Crystal	Case	Method	Remark	Result
MgZnO2 (Pmc21) with Ge on 6.25% of the Mg sites (1.3×10²¹ cm⁻³)	ordered alloy, periodic array of neutral dopants, at the undoped r2SCAN lattice, no spin-orbit coupling	HSE06 on r2SCAN geometries	not checked against measurements; the valence band edge is ill-defined	calculated mean energy of the second-lowest impurity band in the gap relative to the VBM 1.87 eV; calculated second-lowest in-gap impurity band bottom above the VBM 1.73 eV; calculated E_top of the second-lowest in-gap impurity band − E_VBM 1.90 eV; occupancy of the second-lowest band of impurity states in the forbidden gap 100 %; localisation on Ge of the next-to-lowest impurity band in the gap 34 %; fraction on the neighbours of Ge of the second-lowest impurity band in the gap 51 %
monoclinic β polymorph of Ga2O3 (C2/m) with Ga-site P doping (site fraction 8.33%, dopant density 3.2×10²¹/cm³)	neutral impurity under periodic boundary conditions, site surrounded by 4 O, site-symmetry group m (Cs), cell held at the undoped r2SCAN lattice, without spin-orbit coupling	LAK on r2SCAN geometries	not checked against measurements; another form is close in energy, and other methods may prefer it	calculated mean energy of the second-lowest impurity band in the gap relative to the VBM 1.84 eV; calculated second-lowest in-gap impurity band bottom above the VBM 1.49 eV; calculated E_top of the second-lowest in-gap impurity band − E_VBM 2.05 eV; occupancy of the second-lowest band of impurity states in the forbidden gap 100 %; localisation on P of the next-to-lowest impurity band in the gap 32 %; fraction on the neighbours of P of the second-lowest impurity band in the gap 27 %
MgZnO2 (Pmc21) with Ge on 12.5% of the Mg sites (2.6×10²¹ cm⁻³)	ordered alloy, periodic array of neutral dopants, at the undoped r2SCAN lattice, no spin-orbit coupling	LAK on r2SCAN geometries	not checked against measurements; the host is distorted throughout the cell; the valence band edge is ill-defined	calculated mean energy of the second-lowest impurity band in the gap relative to the VBM 1.40 eV; calculated second-lowest in-gap impurity band bottom above the VBM 1.02 eV; calculated E_top of the second-lowest in-gap impurity band − E_VBM 1.52 eV; occupancy of the second-lowest band of impurity states in the forbidden gap 100 %; localisation on Ge of the next-to-lowest impurity band in the gap 31 %; fraction on the neighbours of Ge of the second-lowest impurity band in the gap 53 %
Ia-3 In2O3 containing 1.9×10²¹ Se atoms/cm³ in place of 6.25% of the In atoms	r2SCAN cell dimensions of the dopant-free crystal, periodic neutral dopants on 6-coordinate sites with O ligands, local point group 1, spin-orbit effects excluded	LAK on r2SCAN geometries	not checked against measurements; another form is close in energy, and other methods may prefer it	calculated mean energy of the second-lowest impurity band in the gap relative to the VBM 0.65 eV; calculated second-lowest in-gap impurity band bottom above the VBM 0.39 eV; calculated E_top of the second-lowest in-gap impurity band − E_VBM 0.71 eV; occupancy of the second-lowest band of impurity states in the forbidden gap 100 %; localisation on Se of the next-to-lowest impurity band in the gap 15 %; fraction on the neighbours of Se of the second-lowest impurity band in the gap 66 %